Simulation summary

With SevenNet-0 (machine-learned potential), we obtain for AlHfInN2Zr3 (P3m1) an E_f of -1.10 eV atom⁻¹.

With r2SCAN+rVV10, we obtain for As2Sb2Se3Te3 (Cm) (remark: doubtful: it includes the strain energy of another functional's geometry) an E_f of -0.09 eV atom⁻¹.